First-principles data

When BiRhF$_6$ (space group R$\bar{3}$, #148) is calculated with r²SCAN, the hole effective mass (harmonic mean over directions) is 2.708 mₑ, the VRH shear modulus G is 17.05 GPa, the modulus of elasticity (Hill average) is 41.86 GPa, the elastic stiffness c11 is 40.01 GPa and the elastic stiffness c12 is 6.50 GPa.
We ran HSE06 on TaPd$_2$ (space group Immm, #71) (uniaxially strained by -2.25% along [001]) and found that its computed band-gap energy is 0.0 eV.